a-InGaZnO$_4$ obtained at a quenching rate of 3 K ps⁻¹, O atom (bonded to 1 In and 2 Ga; to 2 In and 2 Ga without the defect; 3.25 Å from the defect) at an O vacancy (charge +2; the missing O was bonded to 1 In, 1 Ga and 2 Zn; nearest metals Zn at 1.8 Å, Zn at 1.8 Å, Ga at 2.7 Å, In at 3.0 Å and Zn at 3.0 Å)
functional: r2SCAN
remark: such values missed their lab check; a learned potential made the glass; includes a lasting rearrangement of the glass
¹⁷O C_Q: -4.58 MHz
EFG asymmetry parameter η: 0.84